Simulation summary

Crystal	System	Theory	Remark	Highest energy on the proposed pathway, relative to the vapour-phase reactant [eV]
formation of 2 O* from O2* on Ru(0001) carrying 1.9 EtCp groups/nm²	A = 1.59 nm²	RPBE//rev-vdW-DF2	any barrier to entering the layer is left out; no saddle, as the path falls straight to the products	-1.22
elementary step AlI3* + * → AlI2* + I* on Mo(110)	-	optB88-vdW//rev-vdW-DF2	the same calculation in rev-vdW-DF2 missed its lab check; the barrier may be too low, as DFT didn't follow the whole path; it probably has a faster way to split; no saddle, as the path falls straight to the products; a reactant or product has no intact minimum	-4.16
the reaction SiClI3* → SiClI2* + I* on Si/Ti-terminated C54-TiSi2(131) (axes a < b < c)	-	RPBE//rev-vdW-DF2	it probably has a faster way to split; no saddle, as the path falls straight to the products; a reactant or product has no intact minimum	-1.13
the reaction Al(CH3CH(CH2)CH3)2(CH2CHCH2)* → Al(CH3CH(CH2)CH3)2* + CH2CHCH2* on Al/Co-terminated CoAl(110)	-	RPBE//rev-vdW-DF2	no saddle, as the path falls straight to the products; the top lies below the separated reactants or products	-0.96